formula & space group & case & functional & volume [Å³/atom] \\
\hline
AlGaIn3N5 & R3m & -1.5% uniaxial strain along [11-20] & DFT (r2SCAN) & 13.6 \\